SrCu<sub>2</sub>Te<sub>2</sub> [Pnma, #62] by r2SCAN+rVV10 => enthalpy of formation -0.80 eV atom⁻¹
Zr<sub>2</sub>CN [R-3m, #166] by PBEsol => volumetric mass density 7.05 g/cm³, energy above the convex hull of competing phases 8 meV/atom, DOS at E<sub>F</sub> 0.25 per eV per atom
NASICON-type NaSn<sub>2</sub>(PO<sub>4</sub>)<sub>3</sub> [R-3, #148] by r2SCAN => self-trapping energy for holes 0.99 eV, self-trapped hole (STH) level above E<sub>v</sub> 2.40 eV, O-centered hole polaron level depth 2.40 eV
ZrNb<sub>2</sub>C<sub>2</sub> [R-3m, #166], neutral C vacancy by r2SCAN => vacancy-induced Δμ<sub>tot</sub> 0.00 Bohr magnetons